DFT results

- KAg2PtF8 (P-1): r²SCAN shifted to the HSE06 gap refractive index at 589 nm (nearly perpendicular to the ab plane) 1.06, refractive index at 589 nm (nearly perpendicular to the bc plane) 1.63, refractive index at 589 nm (at 4° from b) 2.15
- Ca3Cu2Zn2Si4 (Immm): r2SCAN bulk modulus 74 GPa